scalar-relativistic r²SCAN predicts that an isolated pair of neutral Be and B atoms (lowest electronic state found, spin-unrestricted) has a net number of unpaired spins at a separation of 0.6 Å of 1, a net number of unpaired spins at a separation of 0.7 Å of 1, a net number of unpaired spins at a separation of 0.8 Å of 1, a net number of unpaired spins at a separation of 0.9 Å of 1, a net number of unpaired spins at a separation of 1 Å of 1 and a net number of unpaired spins at a separation of 1.1 Å of 3.

PBEsol at r²SCAN's lattice predicts that substitutional Bi next to an interstitial C atom in silicon (charge +1, Cs symmetry) has a ⟨d(C–Si)⟩ (defect C, 2 neighbors, 64-site cell, 1 k-point) of 1.761 Å.